Computed values

Q: What does r2SCAN+rVV10 give for a surface O atom (bonded to Si, and to Al of the adsorbate; 1.3 Å below the adsorbate-free surface's top heavy atom) beside reacted AlMe3 (split into C2H6Al (on O) and C2H6 (with CH3 from the slab, with no bond to the surface)) on α-cristobalite SiO2(101) with 4.9 OCH3 per nm² (coverage 0.61 per nm²) (remark: other products may be lower)?
A: The O-Si bond distance is 1.59 Å and the surface–adsorbate O–Al bond length is 1.75 Å.

Task: estimate the RPBE on r2SCAN geometries result for the recoil ejection of HfF from the surface of amorphous HfO₂ surface with 6.7 nm⁻² OH, modified by OH→F replacement at 6.7 nm⁻² (kick along the outward surface normal applied to HfF as a unit, 2 Hf-O and 3 Hf-F surface bonds, Hf 1.90 Å beneath the topmost atom, 1.19 nm² supercell, T = 0 K) (remark: not checked against measurements; a learned potential made the glass).
Answer: unrelaxed removal energy of neutral HfF (all atoms fixed) 17.78 eV